Calculated properties

solid Sn(hmds)(C7H11N2) (C7H11N2 has SMILES CN(C)Cc1ccc[n-]1), molecular crystal, space group P21/c, 4 formula units per primitive cell
functional: rev-vdW-DF2
mean bond length ⟨d(Sn–N)⟩: 2.271 angstrom
shortest intermolecular carbon–hydrogen contact distance: 2.61 angstrom
min. intermol. H-H dist.: 2.27 angstrom
shortest intermolecular nitrogen–hydrogen contact distance: 2.93 angstrom
shortest intermolecular tin–carbon contact distance: 3.45 angstrom